Simulation summary

We ran PBEsol on trigonal Ge<sub>6</sub>O (P-31c, no. 163) and found that its average volume per atom is 16.6 A^3/atom.

We ran r²SCAN on cubic MgReS<sub>6</sub>Sr<sub>2</sub> (Fm-3m, no. 225) (started as Fm-3m) and found that its average volume per atom is 22.1 A^3/atom.